First-principles data

PBEsol run on silicon substituted for tungsten at the (103)[010] symmetrical tilt grain boundary in C11b-structured WSi₂, areal concentration: one antisite defect in every 1.00 nm² (remark: not checked against measurements) finished: segregation energy from a substitutional site in bulk WSi2 (negative if bound) (most stable site) = -1.36 eV
RPBE run on Mo-for-Si substitution at the CSL interface of tetragonal WSi₂(110) and TiN(111) (Ti-terminated), 0.71 nm² of interface per solute atom, surface cell ratio 4:9, relative rotation 0.2°, residual TiN strain 1.2% / 0.4% (remark: not checked against measurements; an idealized interface, with no sites tried inside the TiN) finished: segregation energy from a substitutional site in bulk WSi2 (negative if bound) (most stable site) = -2.34 eV